Calculated properties

Within r2SCAN shifted to the HSE06 gap+SOC, Bi1 I1 Mg1 O6 (space group P312) is found to have a refractive index at 589 nm (across c) of 2.25 and a refractive index at 589 nm (along c) of 2.28.